Computed values

CaMgAu$_4$Sn$_2$ in R$\bar{3}$m, Sn-119 Moessbauer spectrometry; r2SCAN; isomeric shift of Sn referred to CaSnO$_3$ or SnO$_2$ 2.14 mm/s; tin quadrupole splitting Δ -0.59 mm/s; electric field gradient V$_{zz}$ at Sn 7.16 ×10²¹ V/m²; Sn quadrupolar asymmetry parameter η$_Q$ 0.00
MgRh$_2$SnO$_6$ in R3, Sn-119 Moessbauer spectrometry; r2SCAN; isomeric shift of Sn referred to CaSnO$_3$ or SnO$_2$ 0.42 mm/s; tin quadrupole splitting Δ -0.43 mm/s; electric field gradient V$_{zz}$ at Sn 5.22 ×10²¹ V/m²; Sn quadrupolar asymmetry parameter η$_Q$ 0.00